Zn4SSe3(11-20) surface [P3m1], 9.8 Å thick film by DFT-r2SCAN => EA 3.46 eV
GeO2 [Pnma], (100) surface, 4.8 Å film by DFT (LDA) => EA 4.95 eV
marrite (AgPbAsS3), (001) slab, 3.6 Å thick film by DFT-PBEsol => EA 3.71 eV
Pb4SnS4Te [R3m], (11-20) surface, 4.2 Å film by DFT (LDA) => EA 3.38 eV
ScTaCo2Bi2(100) surface [Pmn2_1], 6.4 Å thick film by DFT-HSE06 => EA 3.78 eV
MgV2O2F8, neutral point defect Va_{V} in a sheet, calculated in a cell of 26 atoms by DFT-HSE06 (remark: doubtful) => EA 8.90 eV
Pb4S3Se [P21/m], (001) surface, 11.9 Å film by DFT-r2SCAN => EA 3.05 eV
CaZrV2O8(100) surface [I-4m2], 3.5 Å thick film by SG4 => EA 4.04 eV
BeHg3Te4(100) surface [I-42m], 6.3 Å thick film by DFT-PBEsol => EA 4.30 eV
Cd4HgSSe4(100) surface [Imm2], 8.6 Å thick film by HISS => EA 4.20 eV
Cd2HgZn2Se5(11-20) surface [R3m], 4.2 Å thick film by DFT (LDA) => EA 3.97 eV
HfZrS4 [C2/m], atomically thin sheet, 2L by HISS => EA 5.08 eV
BaCa3Ge2(110) surface [Pmc2_1], 4.3 Å thick film by DFT-HSE06 => EA 2.02 eV
AuGaSe2(010) surface [Pna2_1], 8.5 Å thick film by DFT-r2SCAN => EA 3.66 eV
Na3Ca2BiO6(001) surface [Fddd], 14.9 Å thick film by DFT (LDA) => EA 2.60 eV
double perovskite MgLa2ZrO6(010) surface, 5.8 Å thick film by DFT-PBEsol => EA 1.96 eV
FrK2As(110) surface [Fm-3m], 5.9 Å thick film by r2SCAN+D4 => EA 1.68 eV
UB2O6 [C2], atomically thin sheet, 3L by mBEEF => EA 5.96 eV
InTaO4(100) surface [Cmmm], 10.1 Å thick film by HISS => EA 6.03 eV
CsTlCu2Cl4(100) surface [I222], 18.4 Å thick film by r2SCAN+D3(BJ)-ATM => EA 2.55 eV
ScAgSe2 [P212121], (001) surface, 13.1 Å film by DFT-HSE06 => EA 4.66 eV
ScNbO4(110) surface [C2/m], 11.1 Å thick film by DFT (LDA) => EA 3.88 eV
InSb3STe5 [Cm], sheet, 1 layer by HSE06+D3 (remark: doubtful) => EA 4.50 eV
BaSrNCl(11-20) surface [R3m], 15.7 Å thick film by DFT-HSE06 => EA 1.14 eV
Rb2NaRhBr6, (10-10)-oriented film, slab thickness of about 13 Å, indexed in the ordered cell, Rb atoms nearest the surface replaced with K by DFT-HSE06 => EA 3.41 eV
La3PAs2(100) surface [Immm], 8.6 Å thick film by BEEF-vdW => EA 3.36 eV
RbSb(001) surface [P2_12_12_1], 12.7 Å thick film by DFT-PBEsol => EA 1.47 eV
BaMnP2Se8 [P-3], (11-20) surface, 9.1 Å film by r2SCAN+rVV10 => EA 5.32 eV
Pb3S2I2, (110)-oriented film, slab thickness of about 12 Å, indexed in the ordered cell, Pb atoms nearest the surface replaced with Ge by DFT-PBEsol => EA 3.96 eV
Mg2Cd3S4Se(11-20) surface [R3m], 8.2 Å thick film by rev-vdW-DF2 => EA 4.21 eV
Cs2SCl4Br2(100) surface [I4/mmm], 11.1 Å thick film by HSE03 => EA 3.98 eV
MgCuInTe3(010) surface [Cm], 4.4 Å thick film by DFT (LDA) => EA 3.88 eV